Simulation summary

compound, symmetry, method, lattice constant a [angstrom], length of lattice vector c [angstrom]
Ca4Au5In, P4/mmm, DFT (r2SCAN), 3.603, 17.57
Sc2Pt2In, "P4/mbm, #127", DFT (r2SCAN), 7.548, 3.342